Simulation summary

Calculations on a Si vacancy near the interface of SiO2 on relaxed Si0.25Ge0.75(001) (0.2 Å into the amorphous SiO2 from interface 1, at a site bonded to 2 O + 2 Si) with DFT-HSE06 (remark: one site in one model; one charge is only metastable; the defect moves or rebonds away from this site; includes a wider rearrangement of the stack; this method missed its lab check) yield a 0/-1 CTL relative to the Si0.25Ge0.75 VBM of 0.98 eV, a thermodynamic transition level (0/-1), energy below the conduction band edge of Si0.25Ge0.75 of -0.15 eV, a thermodynamic charge-state transition energy (0/-1) measured from the valence band top of amorphous SiO2 of 5.33 eV and a trap depth below the conduction band of amorphous SiO2, 0/-1 transition of 2.14 eV.